Calculated properties

LaAgOS (P3m1), -1.6% biaxial strain in the (0001) plane
functional: DFT (PBE)
unit-cell parameter a: 4.129 angstrom
unit-cell edge length c: 5.894 angstrom
density: 5.626 g/cc
average nearest-neighbor distance ⟨d_NN⟩: 2.384 angstrom
shortest O–neighbor distance in the first coordination shell: 2.384 angstrom
longest center-to-vertex distance in the O coordination polyhedron: 2.384 angstrom
observed: unstrained LaAgOS (P4/nmm): density = 6.3 g/cm³ (directly measured, not from X-ray cell, measured density)

HfZrSn4S12, sheet, +2% uniaxial strain along a shortest lattice vector
functional: MACE-MPA-0 (machine-learned potential)
strain energy per atom: 3.155 meV atom⁻¹
uniaxial stress (tension positive): 1.240 N/m